Computed values

perovskite SrTiO3/BaTiO3 (111) superlattice, 2 and 2 cation planes in turn, stress-free, space group Cm, pseudocubic axes a ≤ b ≤ c, single domain at 0 K and fixed strain
functional: r2SCAN+rVV10 with PBEsol's Born charges and ε∞
remark: this method missed its lab check; the cell is polar, so this may be a frozen ferroelectric's response; omits the quantum motion that keeps real SrTiO3 non-polar
mean static permittivity: 107
static permittivity normal to the layers: 115
static permittivity along a: 118
static permittivity along b: 113
static permittivity along c: 88.5

amorphous oxide with a metal composition of In:Ga:Zn = 2:1:2, In atom (with a share of the trapped electrons; neighbours O at 2.10, 2.23, 2.36 and 2.37 Å; nearest metal Zn at 2.81 Å; 5.36 Å from the defect) at interstitial H (charge -1; as a hydroxyl; nearest metals Ga at 2.5 Å, Ga at 2.6 Å, Zn at 2.7 Å, Zn at 2.7 Å and Zn at 3.0 Å)
functional: HSE06 ΔSCF on r2SCAN geometries
remark: not checked against measurements; a learned potential made the glass; it may ionize in a larger cell; metals trap two of the electrons, and in HSE06 such forms are almost never as stable as charge +1; includes a lasting rearrangement of the glass; without the cell's charged background, about 0.2 eV higher per unit of positive charge
core-level In 3d binding-energy shift (relative to its element's mean in the defect-free film): -0.71 eV